Computed values

| Crystal | Space group | System | Functional | ΔV/V0 [%] |
|---|---|---|---|---|
| TiSe₂ | R3̄m | under 2 GPa | r2SCAN+D3(BJ) | -5.313 |
| Na₃Ba₃As₂Bi | P6̄2m | under 1.5 GPa | HSE06 | -4.429 |
| C2HgN2 | I-42d | at 4 GPa | HSE06+D3 | -18.06 |
| BiPOS₂ | P4/nmm | under 1 GPa | r2SCAN+D3(BJ) | -1.495 |
| Ge₃Te₄ | R3̄m | under 2 GPa | r2SCAN+rVV10 | -4.559 |
| SnSi6C2Ge5 | R3m | at 3 GPa | r²SCAN | -2.942 |
| Ru3ZnSi2 | P4/mmm | at 3 GPa | r²SCAN | -1.206 |
| C₁₇H₁₃F₃O₅S | P1̄ | under 1 GPa | rVV10 | -6.026 |
| IrCo5Ni4 | P3m1 | at 7.5 GPa | GGA-PBEsol | -2.824 |
| B₆NP₄As | P3m1 | under 10 GPa | HSE06 | -4.872 |
| CdSn₄Se₅ | I4/m | under 1.5 GPa | r²SCAN | -2.722 |
| Ga₄Al₃As₇ | R3 | under 4 GPa | HSE06 | -4.720 |
| ScZrTaO6 | P42nm | at 5 GPa | r²SCAN | -2.223 |
| Y₃C₂ | R3̄m | under 0.5 GPa | r²SCAN | -0.921 |
| Al₅P₂As₃ | I4̄m2 | under 2 GPa | HSE06 | -2.298 |
| Fe₅GaIn₂ | P4/mmm | under 10 GPa | r²SCAN | -6.989 |
| Ce₂Ir₃PdSi₄ | P4̄m2 | under 5 GPa | GGA-PBEsol | -2.663 |
| gamma-GaSe | R3m | at 4.5 GPa | HSE06+D3 | -10.88 |
| CsCu₂P | I4₁/amd | under 2 GPa | HSE06 | -4.535 |
| Sr₂Ag₂PSb | P6̄m2 | under 1.5 GPa | r²SCAN | -2.830 |
| Pb₄Zn₃Se₇ | R3m | under 1 GPa | GGA-PBEsol | -1.535 |
| CS₂ | P4₂/mnm | under 1.5 GPa | HSE06+D3 | -21.28 |
| HfOI₂ | R3m | under 1 GPa | HSE06+D3 | -3.641 |
| α-WCl₆ | - | under 1.5 GPa | HSE06+D3 | -13.33 |